the Sr₃NiPtO₆(112̄0) surface (space group No. 167) (outermost layer 2 Sr, subsurface 2 O) was studied in r2SCAN+U, where its on-site magnetic moment μ of the outermost Ni atoms equals 1.69 μ_B.